We ran PBEsol on In2Al2P3As (space group Amm2) and found that its formation energy from the elements is -0.4 eV per atom.